Simulation summary

* monoclinic ScTe2 (C2/m): r²SCAN volumetric mass density 5.35 g/cm³, energy above the convex hull of competing phases 42 meV per atom, cohesive energy 4.01 eV atom⁻¹